Calculated properties

We ran GGA-PBEsol on Nb3Si4As2 in C222 and found that its volumetric mass density is 6.693 g cm⁻³, its average nearest-neighbour interatomic distance is 2.567 Å, its lattice parameter along the a axis is 4.815 Å, its lattice constant b is 8.340 Å, its c is 6.683 Å and its mean Nb-site bond distance (CN = 10) is 2.721 Å.

We ran PBE+U on Cs2Cr2Sb2O7 in C2/m and found that its highest spin magnetic moment among all atomic sites is 2.810 Bohr magnetons.